{"formula": "ZnInAsSe", "sg": "R3m", "case": "at 300 K", "xc": "r2SCAN+rVV10", "median free path (heat carriers) [nm]": 110, "median speed (heat carriers) [km/s]": 2.1, "median lifetime (heat carriers) [ps]": 51}
{"formula": "X1-Er2SiO5", "case": "at 600 K", "xc": "r2SCAN meta-GGA", "median free path (heat carriers) [nm]": 7.2, "median speed (heat carriers) [km/s]": 2.6, "median lifetime (heat carriers) [ps]": 2.8}